formula  symmetry  case  theory  remark  result
TeO₃(100) surface  Pnma  slab thickness = 13.2 Å  GGA-PBE  -  average nearest-neighbor distance 1.906 Å; slab thickness between the outermost nuclei 13.82 Å; minimum nearest-neighbour distance 1.780 Å
AgAl  P-6m2  (11-20) surface, 5.8 Å film  WC  -  calculated energy gap 0.00 eV
BiSb₃Se₆  -  2D sheet  GGA-PBEsol  -  average nearest-neighbor distance 2.804 Å; thickness excluding van der Waals radii 6.901 Å; a 4.022 Å; lattice parameter b 6.983 Å; mean bond length at the Se site for 3-fold coordination 2.856 Å
hafnium tin sulfide HfSnS₄  Imma  (110) facet, slab thickness = 5.2 Å  HSE06@PBE  -  ionization potential (IP) 6.68 eV
TiSiO4  I41md  -  MACE-MPA-0 (machine-learned potential)  -  Voigt–Reuss–Hill shear modulus 140.8 GPa; Hill Young's modulus E_H 354.3 GPa; elastic stiffness c11 465.9 GPa; elastic stiffness c12 33.45 GPa; elastic stiffness c13 173.9 GPa; elastic stiffness c33 565.4 GPa
vanadium tantalum carbide VTaC₂  P4/mmm  (110) facet, slab thickness = 8.6 Å  GGA-PBEsol  -  WF 3.88 eV
SrPb2F6  P-3m1  -  SevenNet-0 (machine-learned potential)  -  V/N 17.6 Å³/atom
ordered Si₀.₅Ge₀.₅(11-20) surface  P-3m1  H-passivated thin film, t = 11.9 Å  revTPSS  -  electron affinity (EA) 3.55 eV
Janus SnSSe  P3m1  sheet, 4 layers  r2SCAN+rVV10  -  energy of cleavage 0.29 J/m^2
gamma-CsPbI3  Pnma  (010) surface, 7.3 Å film  HSEsol  -  electron affinity (EA) 3.34 eV
sodium copper selenide NaCuSe  P4/nmm  (100) facet, slab thickness = 4.0 Å  GGA-PBEsol  doubtful: the gap is so narrow that the bands may be crossed or inverted  calculated energy gap 0.04 eV
tetragonal TlInSe₂  -  Sn substitutional on In (Sn_In), substitution level 1/8  r²SCAN  -  ΔE_sub 1.41 eV
GeSiO4  P21/c  (001) surface, 4.7 Å film  PBE+D3(BJ)  -  ionization potential (IP) 8.01 eV
ordered Hf₀.₅Ti₀.₅O₂  P-42₁m  neutral H at an interstitial site (Hᵢ), simulation box of 24 atoms  GGA-PBE  doubtful  net spin magnetic moment per cell 1.001 μ_B; largest on-site spin moment 0.312 μ_B
lead tin selenide PbSn₄Se₅  I4/mmm  -  r²SCAN  -  E_form -0.46 eV atom⁻¹
GaAl₂PAs₂(100) surface  Imm2  slab thickness = 8.0 Å  RPBE+D3  -  ionization potential (IP) 5.32 eV
Cs2ScInF6  Fm-3m  (110) surface, 6.7 Å film  GGA-PBE  -  calculated energy gap 4.22 eV
ordered AlP₀.₅As₀.₅  R-3m  neutral Al-on-P antisite defect (Al_P), simulation box of 52 atoms  PBE+D3(BJ)  -  density of states within about 0.4 eV of the Fermi energy 0.295 states/eV per atom
cobalt hafnium silicide Co₂HfSi₂  I4/mmm  (100) facet, slab thickness = 7.4 Å  GGA-PBEsol  -  WF 4.67 eV
lithium calcium hydride LiCaH₃  Pm-3m  -  GGA-PBEsol  -  V/N 9.1 Å³/atom
ferroelectric LiNbO₃(11-20) surface  -  slab thickness = 5.1 Å  GGA-PBE  -  ionization potential (IP) 6.46 eV
ZrSSe  -  2D sheet  HSE  doubtful  electron affinity (EA) 4.87 eV
WMoSe₃Te  P3m1  neutral W-on-Te antisite defect (W_Te), simulation box of 24 atoms  r2SCAN+rVV10  -  calculated largest energy gap near the Fermi level 0.310 eV; calculated highest occupied to lowest unoccupied eigenvalue gap 0.000 eV
ordered Nb₀.₅Ta₀.₅C(110) surface  P4/mmm  slab thickness = 4.4 Å  GGA-PBE  -  calculated energy gap 0.00 eV